Computed values

[ωB97M-V/SMD//B3LYP-D4] bond-breaking attack by two HF on the Si–O bond of the low-k SiOCH model cluster Si(CH3)2(OH)–OSi(OH)3 in water, 3 further explicit waters, etchant at 1 mol/L, its parts already together, associative path (remark: this method missed its lab check): effective activation Gibbs energy at 25 °C (maximum rise above the lowest preceding minimum, reactants included) = 66.6 kJ/mol, decadic logarithm of the Eyring–Polanyi rate per bond in s⁻¹ at 25 °C with the pre-formed etchant complex at 1 mol dm⁻³ = 1.1
[LC-ωPBE-D3(BJ)/SMD//B3LYP-D4] aqueous cleavage of the Si-O bond of Si(OH)3-OAs(OH)2 (a cluster model of arsenic-doped oxide) by H3PO4 with H3O⁺, 3 further explicit waters, etchant at 1 mol/L, its parts already together, an alternative to the lowest path found, associative path (remark: this method missed its lab check; a structure keeps a stray imaginary mode): effective activation Gibbs energy at 25 °C (maximum rise above the lowest preceding minimum, reactants included) = 59.7 kJ/mol
[r2SCAN-D4/SMD//B3LYP-D4] Si–Si bond cleavage in Si(OH)3-Si(SiH3)2GeH3 (SiGe cluster model) by H2O in aqueous solution, 3 further explicit waters, in pure water, an alternative to the lowest path found, associative path (remark: this method missed its lab check): effective activation Gibbs energy at 25 °C (maximum rise above the lowest preceding minimum, reactants included) = 66.0 kJ/mol
[PBE0-D3(BJ)/SMD//B3LYP-D4] Ti-O bond breaking by F⁻(aq) in TiO2 modeled as a Ti(OH)F2-OTi(OH)3 cluster, 3 further explicit waters, etchant at 1 mol/L, an alternative to the lowest path found, a path on which the metal first binds the new group (remark: this method missed its lab check; rough, as a constrained structure stands in for a saddle; the metal has fewer neighbors than in many solids, so may react far more easily than its film; the metal may hold too few waters; ωB97M-V's barriers on metals are below measured ones; forms with a further bridge, which can be much lower, were left out): effective activation Gibbs energy at 25 °C (maximum rise above the lowest preceding minimum, reactants included) = 58.3 kJ/mol
[r2SCAN-D4/SMD//B3LYP-D4] aqueous hydrolysis of the silicon–nitrogen bond by H2O in silicon nitride modeled as the Si(NH2)3-NH2 cluster, no further explicit waters, etchant at 1 mol/L, associative path (remark: this method missed its lab check; ωB97M-V's Si-N barriers are far below those from measured etch rates): effective activation Gibbs energy at 25 °C (maximum rise above the lowest preceding minimum, reactants included) = 93.2 kJ/mol, base-10 logarithm of the per-bond Eyring rate (s⁻¹) in neat water at 25 °C = -3.5
[DLPNO-CCSD(T)/CBS//B3LYP-D4 plus ωB97M-V/SMD solvation] aqueous cleavage of the Si-Si bond of SiH(OSiH3)(SiH3)-SiH3 (a cluster model of silicon's native oxide) by acid hydrolysis with H3O⁺, 3 further explicit waters, etchant at 1 mol/L, an alternative to the lowest path found, associative path (remark: this method missed its lab check; probably too high, as the hydronium must stay beside the bond): effective activation Gibbs energy at 25 °C (maximum rise above the lowest preceding minimum, reactants included) = 187.1 kJ/mol
[PBE0-D3(BJ)/SMD//B3LYP-D4] aqueous cleavage of the Si-O bond of Si(CH3)2-O in the ring Si(CH3)2O(SiH2O) (a cluster model of a low-k organosilicate) by HF with H3O⁺, 3 further explicit waters, etchant at 1 mol/L, its parts already together, an alternative to the lowest path found, direct path with no adduct (remark: this method missed its lab check): effective activation Gibbs energy at 25 °C (maximum rise above the lowest preceding minimum, reactants included) = 43.5 kJ/mol
[ωB97M-V/SMD//B3LYP-D4] the aqueous cleavage of the Si-N bond of Si(OH)3-NH2 (a cluster model of silicon nitride) by H3PO4, 6 further explicit waters, etchant at 1 mol/L, associative path (remark: this method missed its lab check; ωB97M-V's Si-N barriers are far below those from measured etch rates): effective activation Gibbs energy at 25 °C (maximum rise above the lowest preceding minimum, reactants included) = 26.8 kJ/mol, log10 of the Eyring rate constant per bond (s⁻¹) at 25 °C and 1 M etchant = 8.1
[ωB97M-V/C-PCM//B3LYP-D4] reaction in water in which HF, acting with HCl, cleaves the Si–O bond of a Si(OSiH3)3-OSiH3 cluster used to model SiO2, 3 further explicit waters, etchant at 1 mol/L, its parts already together, associative path (remark: this method missed its lab check): effective activation Gibbs energy at 25 °C (maximum rise above the lowest preceding minimum, reactants included) = 83.1 kJ/mol, decadic logarithm of the Eyring–Polanyi rate per bond in s⁻¹ at 25 °C with the pre-formed etchant complex at 1 mol dm⁻³ = -1.8
[PBE0-D3(BJ)/SMD//B3LYP-D4] wet-etch step in which aqueous H3O⁺ cleaves the Si-Si bond of the Si cluster model SiH2(OH)-SiH3 by acid hydrolysis, 3 further explicit waters, etchant at 1 mol/L, an alternative to the lowest path found, associative path (remark: this method missed its lab check; probably too high, as the hydronium must stay beside the bond): effective activation Gibbs energy at 25 °C (maximum rise above the lowest preceding minimum, reactants included) = 154.0 kJ/mol
[LC-ωPBE-D3(BJ)/SMD//B3LYP-D4] Si-Si scission by HF(aq) (Si model cluster: Si(SiH3)(OH)2-SiH3), 1 further explicit water, etchant at 1 mol/L, associative path (remark: this method missed its lab check): effective activation Gibbs energy at 25 °C (maximum rise above the lowest preceding minimum, reactants included) = 108.0 kJ/mol, log10 of the Eyring rate constant per bond (s⁻¹) at 25 °C and 1 M etchant = -6.1
[ωB97M-V/C-PCM//B3LYP-D4] H3PO4-mediated Ta–O bond scission in the Ta2O5 model cluster TaO(OH)2-OTaO(OH)2 in water, no further explicit waters, etchant at 1 mol/L, an alternative to the lowest path found, a path on which the metal first binds the new group (remark: this method missed its lab check; the metal has fewer neighbors than in many solids, so may react far more easily than its film; the metal may hold too few waters; ωB97M-V's barriers on metals are below measured ones; forms with a further bridge, which can be much lower, were left out): effective activation Gibbs energy at 25 °C (maximum rise above the lowest preceding minimum, reactants included) = 100.1 kJ/mol
[DLPNO-CCSD(T)/CBS//B3LYP-D4 plus ωB97M-V/SMD solvation] bond-breaking attack by two HF on the Si–C bond of the low-k SiOCH model cluster Si(OH)F2–CH3 in water, 3 further explicit waters, etchant at 1 mol/L, its parts already together, associative path (remark: this method missed its lab check; B3LYP-D4 and ωB97M-V disagree, so the saddle may be misplaced): effective activation Gibbs energy at 25 °C (maximum rise above the lowest preceding minimum, reactants included) = 147.7 kJ/mol, decadic logarithm of the Eyring–Polanyi rate per bond in s⁻¹ at 25 °C with the pre-formed etchant complex at 1 mol dm⁻³ = -13.1
[ωB97M-V/SMD//B3LYP-D4] 2HF-mediated cleavage of the Si–N bond in the SiO_xN_y cluster Si(OSiH3)2(NH2)–NHSiH3 in aqueous solution, 3 further explicit waters, etchant at 1 mol/L, its parts already together, associative path (remark: this method missed its lab check; probably overstates the barrier, as another protonated group would leave first; rough, as its top isn't a saddle; ωB97M-V's Si-N barriers are far below those from measured etch rates): effective activation Gibbs energy at 25 °C (maximum rise above the lowest preceding minimum, reactants included) = 23.9 kJ/mol, decadic logarithm of the Eyring–Polanyi rate per bond in s⁻¹ at 25 °C with the pre-formed etchant complex at 1 mol dm⁻³ = 8.6
[PBE0-D3(BJ)/SMD//B3LYP-D4] the aqueous cleavage of the Al-N bond of AlCl2(H2O)-NHAl(OH)2(H2O) (a cluster model of AlN) by HF with H3O⁺, 3 further explicit waters, etchant at 1 mol/L, its parts already together, a path on which the metal first binds the new group (remark: this method missed its lab check; the metal has fewer neighbors than in many solids, so may react far more easily than its film; the metal may hold too few waters; ωB97M-V's barriers on metals are below measured ones; forms with a further bridge, which can be much lower, were left out): effective activation Gibbs energy at 25 °C (maximum rise above the lowest preceding minimum, reactants included) = 53.3 kJ/mol, decadic logarithm of the Eyring–Polanyi rate per bond in s⁻¹ at 25 °C with the pre-formed etchant complex at 1 mol dm⁻³ = 3.5
[ωB97M-V/C-PCM//B3LYP-D4] aqueous oxidation of the Si-As bond of SiH2(OH)-AsH2 (a cluster model of arsenic-doped silicon) by H2O2 with HCl, 3 further explicit waters, etchant at 1 mol/L, its parts already together, multistep oxidation (remark: this method missed its lab check): effective activation Gibbs energy at 25 °C (maximum rise above the lowest preceding minimum, reactants included) = 83.3 kJ/mol, decadic logarithm of the Eyring–Polanyi rate per bond in s⁻¹ at 25 °C with the pre-formed etchant complex at 1 mol dm⁻³ = -1.8
[ωB97M-V/C-PCM//B3LYP-D4] cleavage of the Si–O bond in the Sn silicate model cluster Si(OH)3-OSn(OH)3 by aqueous OH⁻, 3 further explicit waters, etchant at 1 mol/L, associative path (remark: this method missed its lab check; the metal has fewer neighbors than in many solids, so may react far more easily than its film; the metal may hold too few waters; forms with a further bridge, which can be much lower, were left out): effective activation Gibbs energy at 25 °C (maximum rise above the lowest preceding minimum, reactants included) = 72.4 kJ/mol, log10 of the Eyring rate constant per bond (s⁻¹) at 25 °C and 1 M etchant = 0.1
[PBE0-D3(BJ)/SMD//B3LYP-D4] Si–Si bond-breaking reaction of HF2⁻ with SiH3-SiH3, a cluster model for silicon, in water, no further explicit waters, etchant at 1 mol/L, associative path (remark: this method missed its lab check; B3LYP-D4 and ωB97M-V disagree, so the saddle may be misplaced; with so few waters the barrier may be far off): effective activation Gibbs energy at 25 °C (maximum rise above the lowest preceding minimum, reactants included) = 75.7 kJ/mol, log10 of the Eyring rate constant per bond (s⁻¹) at 25 °C and 1 M etchant = -0.5
[r2SCAN-D4/SMD//B3LYP-D4] the aqueous cleavage of the Si-O bond of Si(OH)2F-OSi(OH)3 (a cluster model of SiO2) by HF, no further explicit waters, etchant at 1 mol/L, an alternative to the lowest path found, associative path (remark: this method missed its lab check): effective activation Gibbs energy at 25 °C (maximum rise above the lowest preceding minimum, reactants included) = 96.8 kJ/mol
[r2SCAN-D4/SMD//B3LYP-D4] hydrolytic cleavage of Si(CH3)2(OH)-OSi(OH)3 (model cluster for low-k SiOCH) at its Si–O bond with the aid of NH3 in aqueous medium, 3 further explicit waters, etchant at 1 mol/L, associative path (remark: this method missed its lab check): effective activation Gibbs energy at 25 °C (maximum rise above the lowest preceding minimum, reactants included) = 86.9 kJ/mol, log10 of the Eyring rate constant per bond (s⁻¹) at 25 °C and 1 M etchant = -2.4
[LC-ωPBE-D3(BJ)/SMD//B3LYP-D4] oxidative attack of H2O2 on the Si–Ge bond of the Si(OH)3–Ge(SiH3)3 cluster model of SiGe in water, 3 further explicit waters, etchant at 1 mol/L, multistep oxidation (remark: this method missed its lab check; ωB97M-V's barriers for Ge and SiGe are far above those from measured etch rates): effective activation Gibbs energy at 25 °C (maximum rise above the lowest preceding minimum, reactants included) = 105.0 kJ/mol, log10 of the Eyring rate constant per bond (s⁻¹) at 25 °C and 1 M etchant = -5.6
[LC-ωPBE-D3(BJ)/SMD//B3LYP-D4] aqueous GaCl2(H2O)-OGa(OH)2(H2O) + HF2⁻ reaction (Ga–O cleavage, Ga2O3 cluster model), 3 further explicit waters, etchant at 1 mol/L, a path on which the metal first binds the new group (remark: this method missed its lab check; another path, with a much lower barrier, may be taken instead; the metal has fewer neighbors than in many solids, so may react far more easily than its film; the metal may hold too few waters; ωB97M-V's barriers on metals are below measured ones; forms with a further bridge, which can be much lower, were left out): effective activation Gibbs energy at 25 °C (maximum rise above the lowest preceding minimum, reactants included) = 30.5 kJ/mol, log10 of the Eyring rate constant per bond (s⁻¹) at 25 °C and 1 M etchant = 7.5
[DLPNO-CCSD(T)/CBS//B3LYP-D4 plus ωB97M-V/SMD solvation] aqueous-phase hydrolysis of the Si-O linkage by water in the SiF3-OSiH3 cluster representing SiO2, 4 further explicit waters, in pure water, associative path (remark: this method missed its lab check): effective activation Gibbs energy at 25 °C (maximum rise above the lowest preceding minimum, reactants included) = 40.8 kJ/mol, base-10 logarithm of the per-bond Eyring rate (s⁻¹) in neat water at 25 °C = 5.6
[DLPNO-CCSD(T)/CBS//B3LYP-D4 plus ωB97M-V/SMD solvation] Si-Si bond cleavage in SiH2F-SiH3 (a cluster model of silicon) by OH⁻ in aqueous solution, 3 further explicit waters, etchant at 1 mol/L, associative path (remark: this method missed its lab check; rough, as its top isn't a saddle): effective activation Gibbs energy at 25 °C (maximum rise above the lowest preceding minimum, reactants included) = 34.2 kJ/mol, log10 of the Eyring rate constant per bond (s⁻¹) at 25 °C and 1 M etchant = 6.8
[ωB97M-V/SMD//B3LYP-D4] the aqueous oxidation of the Al-P bond of AlCl2(H2O)-PH2 (a cluster model of AlP) by Br2, 3 further explicit waters, etchant at 1 mol/L, multistep oxidation (remark: this method missed its lab check; rough, as its top isn't a saddle; the metal has fewer neighbors than in many solids, so may react far more easily than its film; the metal may hold too few waters; ωB97M-V's barriers on metals are below measured ones): effective activation Gibbs energy at 25 °C (maximum rise above the lowest preceding minimum, reactants included) = 4.1 kJ/mol, log10 of the Eyring rate constant per bond (s⁻¹) at 25 °C and 1 M etchant = 12.1
[r2SCAN-D4/SMD//B3LYP-D4] aqueous cleavage of the Si-O bond of Si(NH2)2(OH)-OSiH3 (a cluster model of silicon oxynitride) by HO2⁻ (keeping its O-O bond), 3 further explicit waters, etchant at 1 mol/L, an alternative to the lowest path found, associative path (remark: this method missed its lab check): effective activation Gibbs energy at 25 °C (maximum rise above the lowest preceding minimum, reactants included) = 66.7 kJ/mol
[ωB97M-V/SMD//B3LYP-D4] hydrolysis of the Si-Si bond in SiH2(SiH3)-SiH3 (a cluster model of silicon) in aqueous solution, 6 further explicit waters, in pure water, direct path with no adduct (remark: this method missed its lab check): effective activation Gibbs energy at 25 °C (maximum rise above the lowest preceding minimum, reactants included) = 119.4 kJ/mol, base-10 logarithm of the per-bond Eyring rate (s⁻¹) in neat water at 25 °C = -8.1
[ωB97M-V/SMD//B3LYP-D4] aqueous Si(GeH3)(OH)2-GeH3 + OH⁻ reaction (Si–Ge cleavage, SiGe cluster model), 2 further explicit waters, etchant at 1 mol/L, associative path (remark: this method missed its lab check; ωB97M-V's barriers for Ge and SiGe are far above those from measured etch rates): effective activation Gibbs energy at 25 °C (maximum rise above the lowest preceding minimum, reactants included) = 51.9 kJ/mol, log10 of the Eyring rate constant per bond (s⁻¹) at 25 °C and 1 M etchant = 3.7, log10 of the bimolecular Eyring rate constant per bond (L mol⁻¹ s⁻¹, 25 °C, dilute limit) = 7.9
[LC-ωPBE-D3(BJ)/SMD//B3LYP-D4] cleavage of the Si–N bond in the silicon nitride model cluster Si(NHSiH3)F2-NHSiH3 by aqueous HF2⁻ in the presence of NH4⁺, 3 further explicit waters, etchant at 1 mol/L, its parts already together, associative path (remark: this method missed its lab check; ωB97M-V's Si-N barriers are far below those from measured etch rates): effective activation Gibbs energy at 25 °C (maximum rise above the lowest preceding minimum, reactants included) = 37.8 kJ/mol, decadic logarithm of the Eyring–Polanyi rate per bond in s⁻¹ at 25 °C with the pre-formed etchant complex at 1 mol dm⁻³ = 6.2
[r2SCAN-D4/SMD//B3LYP-D4] Si(OH)2F-CH2SiH3 Si-C bond oxidation by the anion HO2⁻ in aqueous solution, cluster model of SiC or SiCO, 3 further explicit waters, etchant at 1 mol/L, multistep oxidation (remark: this method missed its lab check): effective activation Gibbs energy at 25 °C (maximum rise above the lowest preceding minimum, reactants included) = 69.3 kJ/mol, log10 of the Eyring rate constant per bond (s⁻¹) at 25 °C and 1 M etchant = 0.6
[PBE0-D3(BJ)/SMD//B3LYP-D4] aqueous-phase rupture of the Si–H bond of SiH3-H by the OH⁻ anion, with the N(CH3)4⁺ cation, 3 further explicit waters, etchant at 1 mol/L, its parts already together, associative path (remark: this method missed its lab check; rough, as its top isn't a saddle): effective activation Gibbs energy at 25 °C (maximum rise above the lowest preceding minimum, reactants included) = 46.7 kJ/mol, decadic logarithm of the Eyring–Polanyi rate per bond in s⁻¹ at 25 °C with the pre-formed etchant complex at 1 mol dm⁻³ = 4.6
[LC-ωPBE-D3(BJ)/SMD//B3LYP-D4] oxidation of the Si-Si bond of SiF3-SiH3 (Si cluster model) by H2O2(aq) with F⁻(aq), 3 further explicit waters, etchant at 1 mol/L, its parts already together, multistep oxidation (remark: this method missed its lab check): effective activation Gibbs energy at 25 °C (maximum rise above the lowest preceding minimum, reactants included) = 80.2 kJ/mol, decadic logarithm of the Eyring–Polanyi rate per bond in s⁻¹ at 25 °C with the pre-formed etchant complex at 1 mol dm⁻³ = -1.3